Within r2SCAN+rVV10, (NH₄)₂NbOF₅ [C2/c, no. 15] is found to have an electron effective mass of 23.00 mₑ.
intermetallic ErPt [Pnma, no. 62] was studied in r2SCAN, where its imaginary part of the dielectric constant due to interband transitions at 0.5 eV equals 39, its imaginary part of the dielectric constant due to interband transitions at 0.75 eV equals 34, its imaginary part of the dielectric constant due to interband transitions at 1 eV equals 37, its imaginary part of the dielectric constant due to interband transitions at 1.25 eV equals 31, its imaginary part of the dielectric constant due to interband transitions at 1.5 eV equals 20 and its imaginary part of the dielectric constant due to interband transitions at 2 eV equals 13.
Ca2Ir3Ga [R-3m] was studied in r2SCAN, where its imaginary part of the dielectric constant due to interband transitions at 0.5 eV equals 71, its imaginary part of the dielectric constant due to interband transitions at 0.75 eV equals 54, its imaginary part of the dielectric constant due to interband transitions at 1 eV equals 43, its imaginary part of the dielectric constant due to interband transitions at 1.25 eV equals 44, its imaginary part of the dielectric constant due to interband transitions at 1.5 eV equals 32 and its imaginary part of the dielectric constant due to interband transitions at 2 eV equals 22.
Within r2SCAN, Cu2ZrF8 [I222] is found to have a B/G of 1.54, a longitudinal sound velocity vL of 4.02 km s⁻¹, a shear sound velocity of 2.37 km s⁻¹, an average acoustic velocity of 2.62 km s⁻¹, a θD of 336 K and a glass limit of κ_lat of 0.90 W/m-K.
Within r2SCAN, ScCo₂P₂ (scandium cobalt phosphide) [P4/nmm, no. 129] is found to have a net spin moment of 0.1 Bohr magnetons per atom.
Within r2SCAN, LiCeOTe [P4/nmm, no. 129] is found to have a mean Li Bader volume of 3.8 Å^3, a mean Ce Bader volume of 19.8 Å^3, a mean O Bader volume of 13.5 Å^3 and a mean Te Bader volume of 47.7 Å^3.
intermetallic Ti₂VNi₁₂Al [P6̄m2, no. 187] was studied in r2SCAN, where its Bader partial charge averaged over Ti sites equals 1.46 e, its Bader partial charge averaged over V sites equals 1.18 e, its Bader partial charge averaged over Ni sites equals -0.51 e and its Bader partial charge averaged over Al sites equals 2.01 e.
boron thiophosphate (BPS₄) [I222, no. 23] was studied in r2SCAN+rVV10, where its elastic stiffness C44 equals 11.2 GPa, its elastic stiffness C55 equals 7.2 GPa and its elastic stiffness C66 equals 0.9 GPa.
Within r2SCAN+rVV10, Ba₂HTeF [I4̄m2, no. 119] is found to have a density of states effective mass for electrons of 0.69 mₑ, a conduction-band effective DOS at 300 K of 1.4e+19 per cm³, a splitting between the lowest and second-lowest conduction bands of 1.18 eV, a hole effective mass mh* of 1.1 mₑ, a hole DOS effective mass of 13 mₑ and an effective density of states in the valence band at 300 K of 1.2e+21 per cm³.
Within r2SCAN, intermetallic UIrGa₅ [P4/mmm, no. 123] is found to have a 400–700 nm absorption cross section per volume of a sphere in water in the small-particle limit of 13 μm²/μm³ and a 700–1350 nm absorption cross section per volume of a sphere in water in the small-particle limit of 4.1 μm²/μm³.
C₆H₆LiNO₄ [P2₁/c, no. 14] was studied in r2SCAN+rVV10, where its N quadrupolar coupling constant CQ (absolute value) equals 1.99 MHz and its N NQR frequency ν_NQR (highest line) equals 1.52 MHz.
Within r2SCAN+SOC, Fe₂NiB₂ (iron nickel boride) [P4/mbm, no. 127] is found to have a MAE per unit volume of -0.51 MJ/m³, a MAE of -0.045 meV per magnetic atom and a total spin magnetisation (μ₀M_spin) of 1.34 T.